r2SCAN+rVV10 run on Zr(NMe2)4 adsorbed on amorphous SiO2 with 4.1 OH per nm², coverage 0.69 per nm², intact (remark: this method missed its lab check; one small patch, and a learned potential made the glass; the surface is metastable, as it has a lower form; at best metastable, as a reacted form is lower in r2SCAN+rVV10) finished: energy of adsorption, negative when adsorption is favorable = -1.13 eV
HSE06-D3//r2SCAN+rVV10 run on MoOCl4 on am-Al2O3 with a surface OH concentration of 7.2×10¹⁴ cm⁻², coverage 0.90 per nm², intact (remark: not checked against measurements; one small patch, and a learned potential made the glass; the surface is metastable, as it has a lower form) finished: energy of adsorption, negative when adsorption is favorable = -1.71 eV
HSE06-D3//r2SCAN+rVV10 run on NF3 on mono-Cl-terminated Si(100)-(2×1), both dimer atoms carrying one Cl each, coverage 0.85 per nm², intact (remark: not checked against measurements; at best metastable, as a reacted form is lower in r2SCAN+rVV10) finished: energy of adsorption, negative when adsorption is favorable = -0.11 eV
ωB97M-V//r2SCAN+rVV10 run on adsorbed NH3 on a fluorinated monoclinic HfO2 (-111) surface carrying 18.3 F atoms per nm², coverage 0.76 per nm², intact (remark: not checked against measurements; the surface is metastable, as it has a lower form; a bond of the surface opens) finished: energy of adsorption, negative when adsorption is favorable = -1.42 eV